{"compound": "a-TiO2 (4.1 OH/nm²)", "system": "tetrakis(dimethylamido)hafnium adsorbed on a full inhibitor layer of butylphosphonic acid (bound by BuPO3H2 + OH* → PC4H10O3* + H2O; 3.4 per nm²), less one molecule per cell,, 1.46 nm² cell", "method": "rev-vdW-DF2//r²SCAN+rVV10", "remark": "not checked against measurements; a better pose may have been missed; one patch of a glass that a learned potential made; the adsorbed precursor has a lower state, perhaps behind a barrier; the reference layer relaxed to a lower form", "adsorption energy for molecular (undissociated) adsorption, negative if favourable [eV]": -0.61}
{"compound": "a-SiO2 (4.1 OH/nm²)", "system": "bis(tert-butylimido)bis(dimethylamido)molybdenum adsorbed on a full inhibitor layer of acetic acid (bound by AcOH + OH* → C2H3O2* + H2O; 3.4 per nm²), less one molecule per cell,, 1.45 nm² cell", "method": "rev-vdW-DF2//r²SCAN+rVV10", "remark": "not checked against measurements; one patch of a glass that a learned potential made; the slab has a lower form", "adsorption energy for molecular (undissociated) adsorption, negative if favourable [eV]": -0.81}
{"compound": "4H-SiC(0001), with one OH on each top Si atom", "system": "tetrakis(dimethylamido)hafnium adsorbed, 0.98 nm² cell", "method": "HSE06-D3(BJ)//r²SCAN+rVV10", "remark": "not checked against measurements; on the hexagonally stacked one of this polytype's two terraces", "adsorption energy for molecular (undissociated) adsorption, negative if favourable [eV]": -0.85}
{"compound": "bare W(110)", "system": "(cyclopentadienyl)tris(dimethylamido)hafnium adsorbed on a full inhibitor layer of trichloro(propyl)silane (bound by Si(nPr)Cl3 → SiC3H7* + 3 Cl*; 1.3 per nm²), less one molecule per cell,, 1.48 nm² cell", "method": "r²SCAN+rVV10", "remark": "not checked against measurements; the inhibitors move aside, over an unknown barrier", "adsorption energy for molecular (undissociated) adsorption, negative if favourable [eV]": -3.25}
{"compound": "bare (0001) face of ruthenium", "system": "bis(ethylcyclopentadienyl)ruthenium adsorbed on a full inhibitor layer of 1,2,4-triazole (bound by triazole → C2H3N3*; 3.8 per nm²), less one molecule per cell,, 1.57 nm² cell", "method": "r²SCAN+rVV10", "remark": "not checked against measurements", "adsorption energy for molecular (undissociated) adsorption, negative if favourable [eV]": -1.07}
{"compound": "amorphous Ta2O5 with 4.7 OH per nm²", "system": "H2 adsorbed on a full inhibitor layer of acetic acid (bound by AcOH + OH* → C2H3O2* + H2O; 3.9 per nm²), 1.27 nm² cell", "method": "rev-vdW-DF2//r²SCAN+rVV10", "remark": "r2SCAN+rVV10 missed its lab check on layers' densities and losses; one patch of a glass that a learned potential made; the reference surface relaxed to a lower form; the slab has a lower form", "adsorption energy for molecular (undissociated) adsorption, negative if favourable [eV]": -0.09}
{"compound": "amorphous Al2O3 with 7.2 OH per nm²", "system": "methoxytrimethylsilane adsorbed, 1.11 nm² cell", "method": "optB88-vdW//r²SCAN+rVV10", "remark": "not checked against measurements; one patch of a glass that a learned potential made; the slab has a lower form", "adsorption energy for molecular (undissociated) adsorption, negative if favourable [eV]": -1.27}
{"compound": "TiN(111), with a full layer of O in the places of the next N, and H on one O in three", "system": "tricarbonyl(cycloheptatriene)molybdenum adsorbed, 0.93 nm² cell", "method": "RPBE//r²SCAN+rVV10", "remark": "not checked against measurements", "adsorption energy for molecular (undissociated) adsorption, negative if favourable [eV]": 0.22}
{"compound": "NH2/NH-terminated amorphous Si3N4 (4.3 NH2/nm², 4.3 NH/nm²)", "system": "(cyclopentadienyl)tris(dimethylamido)zirconium adsorbed, 1.16 nm² cell", "method": "optB88-vdW//r²SCAN+rVV10", "remark": "not checked against measurements; one patch of a glass that a learned potential made; the slab has a lower form", "adsorption energy for molecular (undissociated) adsorption, negative if favourable [eV]": -1.30}
{"compound": "Cu2O(100) with 5.6 bridging OH per nm² (a model of copper's native oxide), carrying the product of Mo(CO)6 → Mo(CO)5* + CO", "system": "H2 adsorbed, 1.43 nm² cell", "method": "r²SCAN+rVV10", "remark": "not checked against measurements", "adsorption energy for molecular (undissociated) adsorption, negative if favourable [eV]": -0.09}
{"compound": "clean C54-TiSi2(001)", "system": "MoO2Cl2 adsorbed on a full inhibitor layer of butanal (bound by butanal → C4H7O* + H*; 3.8 per nm²), less one molecule per cell,, 1.57 nm² cell", "method": "rev-vdW-DF2//r²SCAN+rVV10", "remark": "not checked against measurements; includes a rearrangement of the surface; the slab has a lower form", "adsorption energy for molecular (undissociated) adsorption, negative if favourable [eV]": -2.98}
{"compound": "bare Mo(110)", "system": "diethylzinc adsorbed, 1.12 nm² cell", "method": "RPBE//r²SCAN+rVV10", "remark": "not checked against measurements", "adsorption energy for molecular (undissociated) adsorption, negative if favourable [eV]": -0.37}
{"compound": "bare (111) face of copper", "system": "(cyclopentadienyl)tris(dimethylamido)hafnium adsorbed on a full inhibitor layer of 1,2,4-triazole (bound by triazole → C2H2N3* + ½ H2; 5.4 per nm²), 1.48 nm² cell", "method": "r²SCAN+rVV10", "remark": "not checked against measurements", "adsorption energy for molecular (undissociated) adsorption, negative if favourable [eV]": -1.32}
{"compound": "Cl-capped silicon (100)-(2×1) surface, one Cl on each atom of the dimers", "system": "SiH3Cl adsorbed, 1.18 nm² cell", "method": "rev-vdW-DF2//r²SCAN+rVV10", "remark": "not checked against measurements", "adsorption energy for molecular (undissociated) adsorption, negative if favourable [eV]": -0.19}
{"compound": "a-HfO2 (6.7 OH/nm²)", "system": "tetrakis(ethylmethylamido)hafnium adsorbed on a full inhibitor layer of trimethoxy(propyl)silane (bound by Si(nPr)(OMe)3 + H* → SiC5H13O2* + CH4O; 2.5 per nm²), 1.19 nm² cell", "method": "HSE06-D3(BJ)//r²SCAN+rVV10", "remark": "not checked against measurements; one patch of a glass that a learned potential made", "adsorption energy for molecular (undissociated) adsorption, negative if favourable [eV]": -0.80}
{"compound": "OH-terminated a-WO3 (4.1 OH/nm²) as a model for tungsten native oxide", "system": "ethanol adsorbed, 1.46 nm² cell", "method": "optB88-vdW//r²SCAN+rVV10", "remark": "not checked against measurements; one patch of a glass that a learned potential made", "adsorption energy for molecular (undissociated) adsorption, negative if favourable [eV]": -1.01}